DFT results

Compound, Symmetry, Functional, Crystallographic density D_x [g/cm³], Cohesive energy of the solid [eV/atom]
tetragonal La₂CoO₄, "I4/mmm, tetragonal", DFT (r2SCAN), 7.00, 6.36